{"compound": "(11-20)-oriented ordered ScTe0.5Se0.5 surface", "space_group": "P6_3/mmc", "system": "9.7 Å slab", "method": "PBEsol", "surface energy [J/m²]": 0.98}
{"compound": "SrNiSi", "space_group": "P4/nmm", "system": "neutral Ni interstitial, 24-atom cell", "method": "HSE12s", "density of states within about 0.4 eV of the Fermi level [states/eV per atom]": 0.486}
{"compound": "Ca5ZnPb3", "space_group": "P6_3/mcm", "method": "HSE06", "calculated band gap [eV]": 0.00}
{"compound": "(1 1 0)-oriented Y2PdAg surface", "space_group": "P4/mmm", "system": "9.9 Å slab", "method": "r2SCAN", "mean distance to the nearest neighbour [Å]": 2.905, "distance between the film's outermost nuclei [Å]": 7.620, "shortest distance between two atoms [Å]": 2.835}
{"compound": "(1 0 0)-oriented PdCu8 surface", "space_group": "I4/mmm", "system": "11.5 Å slab", "method": "HISS", "remark": "doubtful", "density of states within about 0.2 eV of the Fermi level [states/eV per atom]": 0.216}
{"compound": "(1 0 0)-oriented Sc2Pt5Zn surface", "space_group": "Pbam", "system": "13.9 Å slab", "method": "HSE06", "density of states within about 0.2 eV of the Fermi level [states/eV per atom]": 0.208}
{"compound": "ZnO", "space_group": "Pnma", "system": "(001) surface, 7.8 Å film", "method": "PBEsol", "ionization potential [eV]": 5.35, "experiment": "ZnO (P63mc): ionisation energy = 7.4 eV"}
{"compound": "(1 0 1)-oriented CaPd2Au4 surface", "space_group": "I4/mmm", "system": "8.4 Å slab", "method": "HSE06", "calculated band gap [eV]": 0.00}